First-principles data

Q: What does r2SCAN+rVV10 give for vacancy-compensated Ga-doped Pca2₁ ZrO2, Ga on 6.25% of cation sites and vacancies on 1.56% of O sites (stress-free, one quasi-random Zr30Ga2O63 cell)?
A: The volume per cation site is 33.73 Å³ and the mean polar displacement of the anions from their fluorite sites is 0.238 Å.

Task: estimate the r2SCAN+rVV10 result for P42/nmc-phase Hf0.5Zr0.5O2 whose cation sites are 3.12% Mg and whose O sites are 1.56% vacant, the vacancies compensating the dopant (clamped to the polar phase's (111) plane at +3% biaxial strain, in its own lowest orientation, one quasi-random Zr16Hf15MgO63 cell) (remark: the tetragonal cell is distorted, and is tetragonal only on average).
Answer: volume per cation site 34.08 Å³ and mean in-plane stress (positive if tensile) 4.2 GPa

Q: What does r2SCAN+rVV10 give for Hf0.75Zr0.25O2 with the antipolar Pbca structure (stress-free, one quasi-random Hf24Zr8O64 cell)?
A: The volume per cation site is 33.06 Å³.

Q: What does r2SCAN+rVV10 give for polar orthorhombic (Pca21) ZrO2 with Al on 3.12% of the cation sites, Ga on 3.12% of the cation sites and compensating vacancies on 1.56% of the O sites (stress-free, one quasi-random Zr30AlGaO63 cell, uniform polarization reversal with oxygen crossing the cation planes, through Pbcm)?
A: The volume per cation site (at the transition state) is 32.81 Å³ and the calculated band gap (at the transition state) is 3.90 eV.